| crystal | system | method | remark | binding energy (positive if bound) relative to interstitial H 6.8 Å into the Si (Fermi level at the VBM of Si0.5Ge0.5) [eV] | binding energy (positive if bound) relative to interstitial H 6.8 Å into the Si (Fermi level at mid-gap of Si0.5Ge0.5) [eV] | binding energy (positive if bound) relative to interstitial H 6.8 Å into the Si (Fermi level at the CBM of Si0.5Ge0.5) [eV] |
|---|---|---|---|---|---|---|
| Si vacancy with added H near the interface of pseudomorphic Si0.5Ge0.5 on Si(001) | at a depth of 3.4 Å in the Si from interface 1 | HSE | one site in one model; not checked against measurements | 2.16 | 2.27 | 1.54 |